{"formula": "Ni3FeCa2P4", "sg": "P-4m2, no. 115", "xc": "BEEF-vdW", "remark": "not the ground state; doubtful: it includes the strain energy of another functional's geometry", "ΔHf [eV atom⁻¹]": -0.73}